Calculations on B1 C1 Fe3 Ho1 [P6₃/mmc] with mBEEF (remark: doubtful: it includes the strain energy of another functional's geometry) yield a ΔE_mix vs. P6/mmm HoFe₃B₂ and P6/mmm HoFe₃C₂ of 34.12 meV per atom.